Computed values

formula	space group	system	theory	remark	result
a-In-Zn-O (cation ratio In:Zn = 1:2)	-	O atom (neighbours Zn at 2.01 Å (which has 4 O), Zn at 2.03 Å (5 O), In at 2.05 Å (4 O), In at 2.25 Å (4 O); 2.44 Å from the defect) at an O vacancy (charge 0; the missing O was bonded to 4 In; nearest metals In at 1.7 Å, In at 1.8 Å, In at 2.5 Å, Zn at 2.9 Å and In at 2.9 Å), 1 eV smearing, energy calibration from the experimental ZnO peak position	LAK with a full core hole on r2SCAN geometries	such values missed their lab check; a learned potential made the glass; includes a lasting rearrangement of the glass	X-ray absorption onset E_onset at the O K edge (0.25 Mb criterion) 530.99 eV; absorption-weighted mean photon energy ⟨E⟩ at the O K edge from 528 to 548 eV 538.59 eV; E_peak (O K-edge XAS, peak 1 of 4) 531.9 eV; O K-edge photoabsorption peak location (no. 2 of 4) 534.4 eV; energy of the 3rd of 4 absorption maxima at the oxygen K edge 537.6 eV; X-ray absorption peak energy E_p (O K edge, 4th of 4 peaks) 541.6 eV
gas-phase abstraction Ru(PhEt)(chd) + F → Ru(cyclo[CH2CHCHCHCHCH])(PhEt) + HF	-	PhEt: ethylbenzene, chd: 1,3-cyclohexadiene	ωB97X-D3(BJ)	-	d(C-H) for the reacting bond of reactant 1 1.11 Å; C–H Mayer bond order in the first reactant (reacting bond) 0.94; Hirshfeld stockholder charge of the first reactant's ruthenium atom 0.32 e; Hirshfeld partial charge on C at the reaction center of the first reactant -0.08 e
gaseous BH2Ph	-	name: phenylborane	binary-encounter-Bethe (BEB) theory on Hartree-Fock orbitals with an ωB97M-V threshold	this method missed its lab check	maximum total electron ionization cross section σ_max 14.8 Å²
zinc-blende AlAs	F-43m	C on As's site next to a vacancy of As, charge 0, Cs symmetry	HSE06 at r2SCAN's lattice	the defect has a further local mode, which wasn't calculated	average C–Al bond length (3 bonds of the defect C, 64-site supercell, single k-point) 2.007 Å